According to r²SCAN+rVV10, against HSE06's band edges, selenium substituting for bromine in Ag2 Br4 Mg1 in No. 121 has a defect's deepest level, from the nearer band edge of 1.54 eV and a dopant acceptor level above the valence-band top of 1.95 eV.